Computed values

According to DFT-r2SCAN, C and N on each other's sites in Ti6CN2 (space group P42/mnm, No. 136) (charge: 0) has a formation energy of a pair of neighbouring anti-site defects of 0.04 eV.